According to HISS, a Si dangling bond (backed by two C and one O) near the interface of SiO2 on 3C-SiC(001) (0.8 Å into the 3C-SiC from interface 1, total charge 0, reaction: Si• + HF → Si-F + H) (remark: one path at one site in one model; the released atom ends up bonded, not free; not checked against measurements) has an initial-state energy relative to the isolated neutral dangling bond and gas-phase HF of -0.20 eV and an E_TS − E(DB⁰) − E(HF, gas) of 1.41 eV.